Simulation summary

[r2SCAN meta-GGA] TaW2MoC4 (Amm2): heat of formation = -0.23 eV/atom
[DFT (PBE)] BaSnZr2O6 (P4/mmm): theoretical energy gap = 3.15 eV
[WC] LiPd2Sn2 (P4/nmm): theoretical energy gap = 0.00 eV
[DFT (PBEsol)] Cd2CuGeO4 (Cm): atomic volume = 13.9 Å³/atom
[PET-MAD-S 1.6 (machine-learned potential)] ZrMoN2 (R-3m), -1.5% biaxial strain in the (0001) plane: strain energy Es = 4.804 meV atom⁻¹, half-trace of the in-plane stress tensor (compression negative) = -4.389 GPa
[HSE06 hybrid DFT] TlGaPAs (Pmm2), +1% [001] uniaxial strain (remark: doubtful: the step to a band edge, which was taken from another method's bands, may not hold here): theoretical energy gap = 0.00 eV
[PBE+D3(BJ)] willemite-II Si3N4 (I-43d): theoretical energy gap = 4.11 eV [expt.: Si3N4 (amorphous): band gap 5.0 eV (stoichiometric)]
[DFT (PBE)] Hf2SiO (R-3m): mean carrier speed at the Fermi energy = 3.543 10⁵ m/s
[MACE-MPA-0 (machine-learned potential)] HfV5CN5 (P3m1): single-crystal elastic constant C44 = 107.4 GPa, ν_VRH = 0.317, polycrystalline longitudinal sound velocity = 7.585 km s⁻¹, polycrystalline shear wave velocity = 3.927 km s⁻¹, Debye temperature (elastic) = 615.8 K
[EAM (force field)] AuAg3 (P6_3/mmc): atomic volume = 16.9 Å³/atom
[DFT (PBEsol)] InGaBP3 (P3m1): atomic volume = 18.8 Å³/atom
[PET-MAD-S 1.6 (machine-learned potential)] V3PdCu3Zn (P4mm): single-crystal elastic constant C44 = 94.09 GPa
[DFT (PBE)] Ga2AlP3 (C222_1): relative energy E_rel (reference: C222 ordering) = 0.000 meV atom⁻¹
[rev-vdW-DF2] InB5N6 (P-62m), at p = 2 GPa: atomic volume = 9.8 Å³/atom
[DFT (PBE)] CuGaSSe (Cc), +2.4% (100) biaxial strain: atomic volume = 21.8 Å³/atom
[DFT (PBE)] Li3CuF6 (R-3): theoretical density = 3.116 g/cm3, average nearest-neighbor distance = 1.933 Å, cell parameter a = 8.500 Å, length of lattice vector c = 10.14 Å, minimum distance from Cu to any other atom = 1.924 Å
[PET-OMat-S (machine-learned potential)] Hg3SeTe2 (P-3m1): heat of formation = 0.00 eV/atom
[GFN1-xTB (tight binding)] Mo4S7Se (P3m1) (remark: doubtful: it relaxed to a cell whose proportions differ from the given one's by over 8%): single-crystal elastic constant C13 = 11.16 GPa, single-crystal elastic constant C33 = 79.03 GPa, single-crystal elastic constant C44 = 6.72 GPa, ν_VRH = 0.302
[DFT-LDA] NbMoS2Se2, 2D sheet: density of states within about 0.2 eV of the Fermi energy = 0.680 states/eV per atom
[DFT (PBE)] NbV3O8 (Cm), magnetic moments reversed on every other (010) plane (remark: doubtful: it includes the strain energy of another functional's geometry): energy relative to the solution obtained from ferromagnetic initial spins = 21.58 meV per V atom
[PBE0@PBE] GeSi5C6 (P31m), lattice parameters set to SnSi5C6 values: theoretical lowest direct bandgap = 3.950 eV
[PBE+U] BaSrCo2F8 (P2_1/m): magnetic moment = 0.00 Bohr magnetons per atom
[PBE+D3(BJ)] Mo4SSe7 (P3m1): electron band mass = 0.59 m_0
[r2SCAN meta-GGA] CuIn2 (Fm-3m): theoretical density = 7.797 g/cm3, average nearest-neighbor distance = 2.727 Å, cell parameter a = 6.298 Å, mean distance d_avg of the 8 nearest atoms from the Cu site = 2.727 Å
[GFN1-xTB (tight binding)] rutile TiO2, -1% (001) biaxial strain: strain energy Es = 1.469 meV atom⁻¹, half-trace of the in-plane stress tensor (compression negative) = -2.575 GPa
[PET-OMAD-S (machine-learned potential)] GeHf5N8 (F-43m): polycrystalline longitudinal sound velocity = 5.860 km s⁻¹, polycrystalline shear wave velocity = 3.108 km s⁻¹, Debye temperature (elastic) = 445.7 K
[DFT (PBEsol)] fluorite-type Al2Cu (Fm-3m), relaxed from Fm-3m: density of states within about 0.2 eV of the Fermi energy = 0.280 states/eV per atom, mean carrier speed at the Fermi energy = 11.39 10⁵ m/s
[EAM (force field)] FeCo2Pt (Cm): bulk elastic modulus = 181 GPa
[DFT (PBE)] YMnS3 (P6_3/mmc): heat of formation = -1.27 eV/atom
[DFT-LDA] Ru2PS2Br (P2_1), +1.5% (001) biaxial strain: strain energy Es = 8.286 meV atom⁻¹, half-trace of the in-plane stress tensor (compression negative) = 5.519 GPa
[DFT (PBE)] InAlPSb (Pmm2), -0.75% (010) biaxial strain: theoretical lowest direct bandgap = 0.187 eV
[DFT (PBE)] Li8VO6 (R-3): cell parameter a = 5.368 Å, length of lattice vector c = 14.97 Å, theoretical density = 2.700 g/cm3, average nearest-neighbor distance = 1.927 Å, shortest center-to-vertex distance in the Li coordination polyhedron = 1.889 Å, longest Li bond length in the first coordination shell = 2.493 Å